Ni2NpGe2 [P4/mmm] was studied in PBEsol, where its unit-cell parameter a equals 3.971 Å, its unit-cell parameter c equals 9.709 Å, its D_calc equals 10.84 g/cm³, its mean nearest-neighbour distance equals 2.469 Å, its shortest center-to-vertex distance in the Ni coordination polyhedron equals 2.318 Å and its largest Ni–ligand distance in the first coordination shell equals 2.332 Å.
Within MACE-MPA-0 (machine-learned potential), SnSr2Te3 [P-3m1] is found to have a B0 of 36 GPa.